Computed values

Task: estimate the r2SCAN result for the (100) surface of Ca2SnO4 in Pbam (8.6 Å film).
Answer: valence band maximum below the vacuum level 5.79 eV

Task: estimate the HSE12s result for the (110) facet of orthorhombic CsO in Cmce (13.3 Å film).
Answer: valence band maximum below the vacuum level 2.76 eV

Task: estimate the r2SCAN result for the (010) facet of monoclinic Zn3Se2Te in Cc (6.1 Å film).
Answer: valence band maximum below the vacuum level 5.83 eV

Task: estimate the rev-vdW-DF2 result for a sheet of tetragonal LaOAt in P4/nmm (2 layers).
Answer: valence band maximum below the vacuum level 6.08 eV

Q: What does HSE06 give for the (10-11) facet of rhombohedral ZrMgO3 in R-3 (8.8 Å film)?
A: The valence band maximum below the vacuum level is 7.39 eV.

Q: What does HSE06 give for the (11-20) facet of rhombohedral ZnCd4SeTe4 in R3m (4.5 Å film)?
A: The valence band maximum below the vacuum level is 5.97 eV.

Q: What does MS1 give for the (11-20) surface of MgZn3S3Se in P3m1 (9.7 Å film)?
A: The valence band maximum below the vacuum level is 6.02 eV.

Task: estimate the HSE06 result for the (11-20) surface of CsCrSe2 in R-3m (7.7 Å film).
Answer: valence band maximum below the vacuum level 3.80 eV

Task: estimate the PBEsol result for the (100) facet of tetragonal MnAuCs2Br6 in I4/mmm (15.4 Å film).
Answer: valence band maximum below the vacuum level 5.95 eV

Q: What does LDA+U+SOC give for a sheet of UO2F2?
A: The valence band maximum below the vacuum level is 9.80 eV.

Task: estimate the PBEsol result for the (11-20) facet of rhombohedral AlGa4As4Sb in R3m (6.1 Å film).
Answer: valence band maximum below the vacuum level 5.00 eV

Task: estimate the HSE12s result for the (11-20) surface of SrGeTeO6 in P312 (5.1 Å film).
Answer: valence band maximum below the vacuum level 7.39 eV

Task: estimate the r2SCAN result for the (001) facet of orthorhombic GaCsBr4 in Pnma (10.0 Å film).
Answer: valence band maximum below the vacuum level 7.41 eV

Task: estimate the LDA result for the (100) facet of orthorhombic SnPb2S3 in Immm (4.1 Å film).
Answer: valence band maximum below the vacuum level 4.85 eV

Q: What does r2SCAN give for the (100) surface of CdHgZnS3 in P21 (12.0 Å film)?
A: The valence band maximum below the vacuum level is 6.09 eV.

Q: What does PBEsol give for the (010) facet of orthorhombic ordered Si0.5Ge0.25Sn0.25 in Fmm2 (9.7 Å film, hydrogen-capped)?
A: The valence band maximum below the vacuum level is 4.39 eV.

Task: estimate the r2SCAN result for the (010) surface of BaHOBr in Pnma (6.5 Å film).
Answer: valence band maximum below the vacuum level 6.06 eV

Task: estimate the HSEsol result for a Sb atom occupying a S lattice site (SbS) in a sheet of SnS2 (1 in 24) (remark: doubtful).
Answer: valence band maximum below the vacuum level 6.44 eV

Task: estimate the PBEsol result for the (010) surface of Na2HgF4 in C2/m (5.1 Å film).
Answer: valence band maximum below the vacuum level 5.56 eV

Q: What does r²SCAN+D3(BJ)-ATM give for the (10-10) facet of hexagonal VCsI3 in P63/mmc (6.9 Å film) (remark: not the ground state)?
A: The valence band maximum below the vacuum level is 3.82 eV.

Q: What does rVV10 give for a sheet of monoclinic YClBr2 in C2/m (1 layer)?
A: The valence band maximum below the vacuum level is 7.62 eV.

Q: What does HSE06 give for the (010) facet of orthorhombic ordered MgS0.2Se0.8 in Immm (8.1 Å film)?
A: The valence band maximum below the vacuum level is 5.75 eV.

Task: estimate the r2SCAN result for the (111) facet of cubic C in Fd-3m (4.1 Å film, hydrogen-capped).
Answer: valence band maximum below the vacuum level 4.14 eV

Q: What does HSEsol give for the (100) facet of tetragonal RuRb2Cl5Br in I4mm (3.5 Å film)?
A: The valence band maximum below the vacuum level is 6.95 eV.

Q: What does r2SCAN give for the (010) facet of triclinic Sn2CaS5 in P-1 (12.8 Å film)?
A: The valence band maximum below the vacuum level is 6.26 eV.

Task: estimate the HSE06 result for the (100) facet of orthorhombic ZnCd2Mg2S5 in Imm2 (8.0 Å film).
Answer: valence band maximum below the vacuum level 6.74 eV

Task: estimate the HISS result for the (100) facet of orthorhombic AlGaAsSb in Pmm2 (14.6 Å film).
Answer: valence band maximum below the vacuum level 5.31 eV

Q: What does HISS give for the (010) facet of orthorhombic GaInPAs in Pmm2 (14.2 Å film)?
A: The valence band maximum below the vacuum level is 5.51 eV.

Task: estimate the HISS result for the (11-20) surface of α-Ga2O3 in R-3c (10.0 Å film).
Answer: valence band maximum below the vacuum level 8.91 eV

Q: What does HSEsol give for a sheet of monoclinic WMgO4 in C2/c (2 layers)?
A: The valence band maximum below the vacuum level is 9.59 eV.

Task: estimate the HSE06 result for the (001) facet of orthorhombic AgScSe2 in P212121 (13.1 Å film).
Answer: valence band maximum below the vacuum level 6.38 eV

Task: estimate the HSEsol result for a (100) film of CaRbSb (about 11 Å thick, with Sr for the outermost Ca).
Answer: valence band maximum below the vacuum level 3.19 eV